Computed values

Within r2SCAN, an O atom (bonded to 2 Ga and 1 Zn; 2.89 Å from the defect) at interstitial H (charge -1; as H on metal; nearest metals Zn at 1.7 Å, Zn at 1.8 Å, In at 2.2 Å, Zn at 2.5 Å and In at 3.2 Å) in a-InGaZnO$_4$ (remark: such values missed their lab check; a learned potential made the glass; usually not the lowest form at this charge) is found to have a C_Q(¹⁷O) of 3.65 MHz and a quadrupolar asymmetry parameter η$_Q$ of 0.64.